Simulation summary

At the DFT (r2SCAN) level, the (110) surface of Ta5Mo4Pt in P4/mmm (6.8 Å film) shows a work function of 4.71 eV. At the r2SCAN+D3(BJ) level, a two-dimensional (2D) nanosheet of MoReS4 in Pc (2 layers) shows a density of states within about 0.2 eV of the Fermi level of 0.567 states/eV per atom. At the DFT (r2SCAN) level, a substitutional Li impurity at the Mg site (Li_Mg) (9-fold site) in Mg4La3Sc in P4/mmm (25% Li) shows a density of states within about 0.4 eV of the Fermi level of 1.049 states/eV per atom. According to MACE-MPA-0 (machine-learned potential), a neutral vacancy on the Si sublattice (V_Si) (site 3 of 4) in W3Ti5Si8 in Pmm2 (32-atom cell, from the pure elements) has a formation energy of 1.51 eV. According to DFT (r2SCAN), a neutral Al-on-Cu antisite defect (Al_Cu) in Cu2ZnAlTe4 in I-42m (32-atom cell) has a mean outward shift of the defect site's first shell of neighbours of 0.070 Å and a largest shift of a host atom of 0.084 Å. According to hybrid DFT (HSE06), a (11-20)-oriented surface of CsCrVCl6 in P312 (12.4 Å film) has a calculated band gap of 1.66 eV. According to MACE-MPA-0 (machine-learned potential), a neutral vacancy on the N sublattice (V_N) (next to 5 Cr and 1 Ta) in Ta2NbCr5N4 in P4mm (48-atom cell, from the pure elements) has a formation energy of 1.44 eV. At the r2SCAN+rVV10 level, a substitutional Ru impurity at the Hf site (Ru_Hf) in hafnium triselenide (HfSe3) in P21/m (1 in 8) shows a lattice constant a of 5.458 Å, a lattice constant b of 3.681 Å, a lattice constant c of 9.450 Å, a mean distance from the doped site to its 8 nearest neighbours of 2.687 Å and a change in volume per atom of -0.462 %. According to r2SCAN+SOC, the (11-20) surface of Mg3Y4Bi in R-3m (10.6 Å film) has a density of states within about 0.2 eV of the Fermi level of 0.913 states/eV per atom. According to vdW-DF, Al substituting for Cu in delafossite ScCuO2 in R-3m (1 in 7) (remark: doubtful: it includes the strain energy of another functional's geometry) has a substitution energy of -0.95 eV. At the DFT (r2SCAN) level, a neutral Ni-on-Mg antisite in MgNi3B in Pm-3m (35-atom cell) (remark: doubtful: the average over energy may be far from the value at the Fermi level itself, and can even change the other way) shows a density of states within about 0.4 eV of the Fermi level of 0.631 states/eV per atom. According to PET-OMat-S (machine-learned potential), a substitutional Sb impurity at the Te site (Sb_Te) (site 4 of 4) in HgZn3Te4 in R3m (1 in 16) has a substitution energy of 1.18 eV. According to hybrid DFT (HSE06), Ta substituting for Zr in Zr2PdAl3 in R-3m (1 in 8) has a density of states within about 0.4 eV of the Fermi level of 0.619 states/eV per atom. At the GAM level, the (110) surface of Ti3Au5 in P4/mmm (12.0 Å film) shows a density of states within about 0.2 eV of the Fermi level of 0.857 states/eV per atom, a spin polarisation near the Fermi level of 1.54 % and a largest spin moment on one atom of 1.207 μB. At the HSEsol level, TiNbMo2 in P4/mmm shows a density of states within about 0.4 eV of the Fermi level of 0.968 states/eV per atom. According to DFT (r2SCAN), a (11-20)-oriented surface of HfMoN2 in P-6m2 (5.9 Å film) has a mean distance to the nearest neighbour of 2.089 Å, a distance between the film's outermost nuclei of 4.557 Å and a shortest distance between two atoms of 2.013 Å. At the hybrid DFT (HSE06) level, a (010)-oriented surface of Ta4CN in C2/m (6.2 Å film) shows a density of states within about 0.2 eV of the Fermi level of 0.562 states/eV per atom. At the hybrid DFT (HSE06) level, a neutral Si vacancy (site 4 of 5) in Pt2Ni6Ge3Si5 in Pm (32-atom cell) shows a density of states within about 0.4 eV of the Fermi level of 0.217 states/eV per atom. According to r2SCAN+rVV10, W3SeS in Cmcm (remark: doubtful: the cell and its end members may not have kept one structure) has an energy of mixing from W3S2 and W3Se2 in the I4/mmm structure of 11.63 meV/atom. At the MACE-MPA-0 (machine-learned potential) level, Hf2ZnN in R-3m shows a lowest optical phonon at the zone centre (negative if imaginary) of 85.16 cm⁻¹. At the mBEEF level, a two-dimensional (2D) nanosheet of Ta3Mo3S5NSe6 (far pair) (remark: doubtful: it includes the strain energy of another functional's geometry) shows an interaction energy of the pair (negative for attraction) of -0.150 eV. According to HISS, the (11-20) surface of YScCu2O4 in P-3m1 (6.7 Å film) has an ionization energy of 5.36 eV. According to HSEsol, a (010)-oriented surface of Sr5AgO6 in C2/m (15.8 Å film) (remark: doubtful: it includes the strain energy of another functional's geometry) has a surface energy of 0.96 J/m². According to hybrid DFT (HSE06), a substitutional Ta impurity at the Mg site (Ta_Mg) in pseudobrookite magnesium dititanate (1 in 6) (remark: doubtful) has a net spin moment of the cell of 3 μB.